Simulation summary

r2SCAN gives the recoil ejection of F from the surface of initially bare cubic TaN(100), then modified (added F: 2.6 per nm²) (kick along the outward normal to the F atom, which has 1 F-Ta bond to the surface and is outermost, 0.77 nm² cell at 0 K) a F–Ta internuclear separation for the bond holding it to the surface before the recoil is applied of 1.93 Å, a q$_{Bader}$ of the kicked F (before the kick) of -0.70 e and an average QTAIM charge of the Ta atoms directly bonded to it before the impulse of 2.21 e.